Calculated properties

optB88-vdW run on orthorhombic ordered K0.5Li0.5CuBr2 in I222 finished: electron effective mass m* = 0.55 mₑ
MS-B86bl run on tetragonal Cu2CaCl4 in P-42m finished: mean atomic volume = 26.6 Å^3/atom
vdW-DF-cx run on tetragonal Ge2Si in I-4m2, under +3% shear between [001] and [110] finished: strain energy E_s = 4.009 meV atom⁻¹, shear component of the stress tensor = 1.923 GPa
PBEsol run on MgCdTe2 in P-4m2, +1.5% biaxial strain in the (001) plane finished: lowest zone-centre optic mode frequency (negative when imaginary) = 42.48 cm-1, lattice thermal conductivity at 300 K, averaged over x, y and z = 5.371 W/(m K), lattice contribution to the thermal conductivity normal to the c axis at 300 K = 5.582 W/(m K), c-axis lattice thermal conductivity at 300 K = 4.949 W/(m K), isotopically pure lattice thermal conductivity κ_pure at 300 K, averaged over x, y and z = 5.480 W/(m K)
SCAN run on trigonal Ga4Al2PSb5 in P3m1 finished: formation energy per atom = -0.18 eV per atom
PBEsol run on trigonal Ca2CdO3 in P-3m1 finished: mean atomic volume = 13.3 Å^3/atom
PBE0 run on orthorhombic Mg2ZnO3 in Cmcm finished: computed E_gap = 4.48 eV
rVV10 run on monoclinic LiSO3F in C2/m, +1.5% equibiaxial strain in (001) finished: computed E_gap = 5.53 eV